Calculated properties

With r2SCAN meta-GGA, we obtain for Rh2TiHf in Fm-3m, cubic an intensity reflection coefficient at 450 nm of 37 %, an intensity reflection coefficient at 550 nm of 32 %, an intensity reflection coefficient at 633 nm of 39 % and an intensity reflection coefficient at 650 nm of 42 %.
Calculations on HfPdAl in P-62c with r2SCAN meta-GGA yield an intensity reflection coefficient at 450 nm of 54 %, an intensity reflection coefficient at 550 nm of 58 %, an intensity reflection coefficient at 633 nm of 55 % and an intensity reflection coefficient at 650 nm of 55 %.
With r2SCAN meta-GGA, we obtain for VNb2Ta in P4/mmm, tetragonal an intensity reflection coefficient at 450 nm of 53 %, an intensity reflection coefficient at 550 nm of 58 %, an intensity reflection coefficient at 633 nm of 58 % and an intensity reflection coefficient at 650 nm of 58 %.
Calculations on InRh2Y in Fm-3m, cubic with r2SCAN meta-GGA yield an intensity reflection coefficient at 450 nm of 45 %, an intensity reflection coefficient at 550 nm of 49 %, an intensity reflection coefficient at 633 nm of 41 % and an intensity reflection coefficient at 650 nm of 42 %.
Calculations on Sr2Pd3PtIn4 in P-4m2 with r2SCAN meta-GGA yield an intensity reflection coefficient at 450 nm of 50 %, an intensity reflection coefficient at 550 nm of 69 %, an intensity reflection coefficient at 633 nm of 71 % and an intensity reflection coefficient at 650 nm of 72 %.
With r2SCAN meta-GGA, we obtain for ZnAg4Mg2 in Cmmm, orthorhombic an intensity reflection coefficient at 450 nm of 72 %, an intensity reflection coefficient at 550 nm of 71 %, an intensity reflection coefficient at 633 nm of 83 % and an intensity reflection coefficient at 650 nm of 85 %.
Calculations on ZnMgSrBa in P4mm, tetragonal with r2SCAN meta-GGA yield an intensity reflection coefficient at 450 nm of 57 %, an intensity reflection coefficient at 550 nm of 59 %, an intensity reflection coefficient at 633 nm of 54 % and an intensity reflection coefficient at 650 nm of 54 %.
With r2SCAN meta-GGA, we obtain for RhNi3W in P2_1/m, monoclinic an intensity reflection coefficient at 450 nm of 64 %, an intensity reflection coefficient at 550 nm of 62 %, an intensity reflection coefficient at 633 nm of 61 % and an intensity reflection coefficient at 650 nm of 61 %.
With r2SCAN meta-GGA, we obtain for Ga2Ni4Y2Ca in C2/m, monoclinic an intensity reflection coefficient at 450 nm of 53 %, an intensity reflection coefficient at 550 nm of 50 %, an intensity reflection coefficient at 633 nm of 54 % and an intensity reflection coefficient at 650 nm of 55 %.
With r2SCAN meta-GGA, we obtain for AlGa8 in P-1, triclinic an intensity reflection coefficient at 450 nm of 87 %, an intensity reflection coefficient at 550 nm of 85 %, an intensity reflection coefficient at 633 nm of 84 % and an intensity reflection coefficient at 650 nm of 84 %.
Calculations on Y3RhPtIn3Ge in P-6 with r2SCAN meta-GGA yield an intensity reflection coefficient at 450 nm of 48 %, an intensity reflection coefficient at 550 nm of 49 %, an intensity reflection coefficient at 633 nm of 53 % and an intensity reflection coefficient at 650 nm of 53 %.
With r2SCAN meta-GGA, we obtain for RhTh in Cmcm, orthorhombic an intensity reflection coefficient at 450 nm of 51 %, an intensity reflection coefficient at 550 nm of 54 %, an intensity reflection coefficient at 633 nm of 55 % and an intensity reflection coefficient at 650 nm of 55 %.
With r2SCAN meta-GGA, we obtain for Ir4GeSi3 in Pm, monoclinic an intensity reflection coefficient at 450 nm of 43 %, an intensity reflection coefficient at 550 nm of 37 %, an intensity reflection coefficient at 633 nm of 33 % and an intensity reflection coefficient at 650 nm of 33 %.
With r2SCAN meta-GGA, we obtain for Au6Cu in P4/mmm, tetragonal an intensity reflection coefficient at 450 nm of 53 %, an intensity reflection coefficient at 550 nm of 60 %, an intensity reflection coefficient at 633 nm of 69 % and an intensity reflection coefficient at 650 nm of 72 %.
With r2SCAN meta-GGA, we obtain for InZrY2 in P4/mmm, tetragonal an intensity reflection coefficient at 450 nm of 50 %, an intensity reflection coefficient at 550 nm of 50 %, an intensity reflection coefficient at 633 nm of 47 % and an intensity reflection coefficient at 650 nm of 46 %.
With r²SCAN+rVV10, we obtain for In6ZnSb2 in P-62m, hexagonal an intensity reflection coefficient at 450 nm of 79 %, an intensity reflection coefficient at 550 nm of 79 %, an intensity reflection coefficient at 633 nm of 79 % and an intensity reflection coefficient at 650 nm of 78 %.
With r²SCAN+rVV10, we obtain for Sr2Pd2Sb in C2/c an intensity reflection coefficient at 450 nm of 43 %, an intensity reflection coefficient at 550 nm of 43 %, an intensity reflection coefficient at 633 nm of 45 % and an intensity reflection coefficient at 650 nm of 46 %.
Calculations on Ga8Zn3Sr3 in Immm, orthorhombic with r2SCAN meta-GGA yield an intensity reflection coefficient at 450 nm of 64 %, an intensity reflection coefficient at 550 nm of 64 %, an intensity reflection coefficient at 633 nm of 61 % and an intensity reflection coefficient at 650 nm of 62 %.
Calculations on Ru5Ta6Ti in Cmmm, orthorhombic with r2SCAN meta-GGA yield an intensity reflection coefficient at 450 nm of 56 %, an intensity reflection coefficient at 550 nm of 56 %, an intensity reflection coefficient at 633 nm of 59 % and an intensity reflection coefficient at 650 nm of 59 %.
Calculations on AuPt9Sc2 in P4/mmm, tetragonal with r2SCAN meta-GGA yield an intensity reflection coefficient at 450 nm of 63 %, an intensity reflection coefficient at 550 nm of 63 %, an intensity reflection coefficient at 633 nm of 58 % and an intensity reflection coefficient at 650 nm of 56 %.
Calculations on BiY5Te4 in I4/mmm, tetragonal with r²SCAN+rVV10 yield an intensity reflection coefficient at 450 nm of 23 %, an intensity reflection coefficient at 550 nm of 19 %, an intensity reflection coefficient at 633 nm of 23 % and an intensity reflection coefficient at 650 nm of 24 %.
Calculations on LaRh2Cu4 in I4/mmm with r2SCAN meta-GGA yield an intensity reflection coefficient at 450 nm of 50 %, an intensity reflection coefficient at 550 nm of 54 %, an intensity reflection coefficient at 633 nm of 57 % and an intensity reflection coefficient at 650 nm of 57 %.
Calculations on Sn2Sb in I4/mmm, tetragonal with r²SCAN+rVV10 yield an intensity reflection coefficient at 450 nm of 85 %, an intensity reflection coefficient at 550 nm of 82 %, an intensity reflection coefficient at 633 nm of 79 % and an intensity reflection coefficient at 650 nm of 78 %.
Calculations on Pt6Sr2SiB in R-3m, rhombohedral with r2SCAN meta-GGA yield an intensity reflection coefficient at 450 nm of 54 %, an intensity reflection coefficient at 550 nm of 53 %, an intensity reflection coefficient at 633 nm of 57 % and an intensity reflection coefficient at 650 nm of 57 %.
With r2SCAN meta-GGA, we obtain for SnAlLa in I4_1md, tetragonal an intensity reflection coefficient at 450 nm of 46 %, an intensity reflection coefficient at 550 nm of 42 %, an intensity reflection coefficient at 633 nm of 44 % and an intensity reflection coefficient at 650 nm of 46 %.
With r2SCAN meta-GGA, we obtain for InCoSc2C in P4/mmm, tetragonal an intensity reflection coefficient at 450 nm of 46 %, an intensity reflection coefficient at 550 nm of 51 %, an intensity reflection coefficient at 633 nm of 50 % and an intensity reflection coefficient at 650 nm of 50 %.
Calculations on AgCu3 in P4/mmm, tetragonal with r2SCAN meta-GGA yield an intensity reflection coefficient at 450 nm of 60 %, an intensity reflection coefficient at 550 nm of 68 %, an intensity reflection coefficient at 633 nm of 78 % and an intensity reflection coefficient at 650 nm of 81 %.
Calculations on Ni4Hf2ScGe2Si2 in Immm, orthorhombic with r2SCAN meta-GGA yield an intensity reflection coefficient at 450 nm of 49 %, an intensity reflection coefficient at 550 nm of 47 %, an intensity reflection coefficient at 633 nm of 49 % and an intensity reflection coefficient at 650 nm of 50 %.
With r2SCAN meta-GGA, we obtain for Cu2ZrGe2 in I4/mmm, tetragonal an intensity reflection coefficient at 450 nm of 49 %, an intensity reflection coefficient at 550 nm of 56 %, an intensity reflection coefficient at 633 nm of 56 % and an intensity reflection coefficient at 650 nm of 57 %.
Calculations on ZnRhRuSb in F-43m, cubic with r2SCAN meta-GGA yield an intensity reflection coefficient at 450 nm of 41 %, an intensity reflection coefficient at 550 nm of 57 %, an intensity reflection coefficient at 633 nm of 55 % and an intensity reflection coefficient at 650 nm of 54 %.
With r2SCAN meta-GGA, we obtain for InMg2LaGe in I4mm, tetragonal an intensity reflection coefficient at 450 nm of 51 %, an intensity reflection coefficient at 550 nm of 52 %, an intensity reflection coefficient at 633 nm of 53 % and an intensity reflection coefficient at 650 nm of 53 %.
With r2SCAN meta-GGA, we obtain for Ni2MgAs in Cmcm, orthorhombic an intensity reflection coefficient at 450 nm of 42 %, an intensity reflection coefficient at 550 nm of 46 %, an intensity reflection coefficient at 633 nm of 56 % and an intensity reflection coefficient at 650 nm of 57 %.